First-principles data

Task: estimate the DFT-PBE result for trigonal intermetallic Co3Cu2 (#156) (+1% isotropic strain within the (0001) plane).
Answer: calculated VBM–CBM gap 0.0 eV

Task: estimate the PET-OMat-S (machine-learned potential) result for rhombohedral cadmium copper sulfide (CdCuS2) (#160).
Answer: formation enthalpy -0.3 eV atom⁻¹

Task: estimate the PET-OMAD-S (machine-learned potential) result for monoclinic ordered Sn0.5Si1.5GeC (#6) (under 15 GPa pressure).
Answer: volume 14 A^3/atom

Task: estimate the DFT-r2SCAN result for tetragonal zirconium(II) hydride.
Answer: incompressibility 139 GPa
As measured, ZrH2 (I4/mmm) has a bulk modulus of 125 GPa.

Task: estimate the PET-OMAD-S+D3(BJ) (machine-learned potential) result for cubic scandium calcium sulfide (Sc2CaS4) (#227).
Answer: c11 108.8 GPa, c12 37.00 GPa, c13 73.32 GPa, c33 75.03 GPa and c44 35.34 GPa

Q: What does DFT-PBE give for monoclinic tantalum niobium tungsten selenide (Ta2NbWSe8) (#10)?
A: The D(E) averaged from about 0.4 eV below to about 0.4 eV above E_F is 0.632 states/eV per atom.

Task: estimate the HSE06@PBE result for monoclinic ordered W0.25Mo0.75O3 (#6) (-1.5% strain applied along the [100] axis).
Answer: calculated smallest valence-to-conduction band gap at the same k-point 3.591 eV

Task: estimate the MACE-MPA-0 (machine-learned potential) result for orthorhombic barium lead arsenide (Ba2PbAs2) (#36).
Answer: lowest zone-center optical phonon frequency (negative if imaginary) 37.22 cm⁻¹

Q: What does DFT-PBEsol give for TaNbW2 (C2/m) (C2/m order with 67% unlike pairs)?
A: The volume is 16 A^3/atom.

Task: estimate the PET-MAD-S 1.6 (machine-learned potential) result for NaScAl4 (Pm).
Answer: lowest zone-center optical phonon frequency (negative if imaginary) 78.72 cm⁻¹

Task: estimate the DFT (LDA) result for a two-dimensional structure of molybdenum(IV) sulfide.
Answer: WF 5.9 eV

Q: What does DFT-PBEsol give for trigonal copper indium scandium oxide (Cu3In2ScO6) (#164)?
A: The c33 is 358.0 GPa, the c44 is 18.06 GPa, the ν (Hill average) is 0.369, the polycrystalline longitudinal elastic wave velocity v_l is 5.736 km s⁻¹, the polycrystalline shear wave velocity is 2.613 km s⁻¹ and the Debye temperature (elastic) is 369.9 K.

Task: estimate the LDA (VWN) result for orthorhombic germanium(II) sulfide.
Answer: calculated VBM–CBM gap 1.0 eV
Experiment gives it a band gap of 1.77 eV (B16).

Q: What does DFT-PBE give for W3MoGeSi7 (Amm2)?
A: The volume is 14 A^3/atom.

Q: What does DFT-r2SCAN give for rhombohedral In3Al4P3As4 (#160)?
A: The formation enthalpy is -0.5 eV atom⁻¹.

Q: What does DFT-PBE give for C15 TaCo2 (Fd-3m) (+3.6% uniaxial strain along [001])?
A: The crystal density is 12.82 g/cm^3, the mean nearest-neighbour (NN) spacing is 2.495 Å, the shortest Co nearest-neighbour distance is 2.355 Å, the longest Co bond length in the first coordination shell is 2.411 Å and the average transverse strain is -1.059 %.
Measurements on unstrained TaCo2 (α, MgZn2 type, P63/mmc) find a density of 12.73 g/cm³ (X-ray density, X-ray diffraction).